With r²SCAN with semicore states, we obtain for an O atom (bonded to 2 In, 1 Ga and 1 Zn at 1.86 to 2.34 Å) in amorphous form of InGaZnO4 (defect-free, quenched sample 1) (remark: such values missed their lab check; a learned potential made the glass) a ¹⁷O quadrupolar coupling constant C_Q of -3.19 MHz.